Calculated properties

Task: estimate the rev-vdW-DF2 result for Te5Se3 in I4/mmm, no. 139.
Answer: electronic DOS in a window of about ±0.4 eV centered on the Fermi energy 0.621 states/eV per atom and highest Gamma-point phonon wavenumber of the calculated cell 152.0 cm⁻¹

Q: What does r2SCAN give for a neutral Mo vacancy (11-fold site) in Mo3Al8 in C2/m (33-atom cell)?
A: The electronic DOS in a window of about ±0.4 eV centered on the Fermi energy is 0.252 states/eV per atom.

Q: What does r2SCAN give for the point defect B_C in TiNbC2 in R-3m, no. 166 (7.14% B-doped)?
A: The electronic DOS in a window of about ±0.4 eV centered on the Fermi energy is 0.293 states/eV per atom.

Task: estimate the SCAN result for the point defect Pd_Pt (site 3 of 4) in NbMoPt4Si6 in Pm, no. 6 (substituted fraction x = 1/8).
Answer: electronic DOS in a window of about ±0.4 eV centered on the Fermi energy 0.206 states/eV per atom

Q: What does PBEsol give for the point defect V_P (q = 0) (next to 6 Cr) in WCr2P3 in P-6m2, no. 187 (24-atom supercell)?
A: The electronic DOS in a window of about ±0.4 eV centered on the Fermi energy is 0.707 states/eV per atom.

Q: What does BLYP give for ordered Hf0.5Zr0.5V2H4 in I-4, no. 82?
A: The electronic DOS in a window of about ±0.4 eV centered on the Fermi energy is 0.528 states/eV per atom and the formation energy referenced to the I41/a phases of HfV2H4 and ZrV2H4 is -0.425 meV per atom.

Q: What does PBE give for the point defect Sn_Tl in Li3TlTe3 in Pm-3m, no. 221 (substituted fraction x = 1/8) (remark: doubtful)?
A: The electronic DOS in a window of about ±0.4 eV centered on the Fermi energy is 0.373 states/eV per atom.

Task: estimate the r2SCAN result for the point defect V_Zr (q = 0) in Hf2ZrCN2 in I4/mmm, no. 139 (30-atom supercell).
Answer: electronic DOS in a window of about ±0.4 eV centered on the Fermi energy 0.220 states/eV per atom

Q: What does TPSS give for LaRuSi in P4/nmm, no. 129?
A: The electronic DOS in a window of about ±0.4 eV centered on the Fermi energy is 0.673 states/eV per atom.

Q: What does r2SCAN give for the point defect V_In (q = 0) in Heusler LiAg2In (32-atom supercell)?
A: The electronic DOS in a window of about ±0.4 eV centered on the Fermi energy is 0.277 states/eV per atom.

Q: What does PBEsol give for the point defect Al_Ge in TiTaSiGe in Pmm2, no. 25 (25% Al-doped)?
A: The electronic DOS in a window of about ±0.4 eV centered on the Fermi energy is 0.512 states/eV per atom.

Q: What does rev-vdW-DF2 give for the point defect Cr_Ta in ZrTaTe4 in P-3m1, no. 164 (substituted fraction x = 1/4)?
A: The electronic DOS in a window of about ±0.4 eV centered on the Fermi energy is 0.459 states/eV per atom, the electron spin polarization in an energy window around EF is -1.30 %, the M_tot per cell is 2.519 Bohr magnetons and the maximum spin magnetic moment on a single atom is 2.721 Bohr magnetons.